Calculated properties

crystal, space group, method, result
Co3Ga, Pm-3m, r2SCAN meta-GGA, maximum local magnetic moment 1.79 μ_B; magnetization 1.25 T; magnitude of the spin polarisation P at the Fermi energy 67 %
BeVF4, Cmcm, r2SCAN+U, maximum local magnetic moment 2.26 μ_B; magnetization 0.00 T; energy by which FM order is favored over the best competing order -10 meV per magnetic atom